Calculated properties

With HSE06, we obtain for the (11-20) surface of MgYPd4Sn2 (R-3m) (4.6 Å film) a work function of 3.5 eV.